Calculated properties

TlAsF4 in C2 by r2SCAN meta-GGA (remark: without LO-TO splitting) -> top zone-centre optical mode 622 cm^-1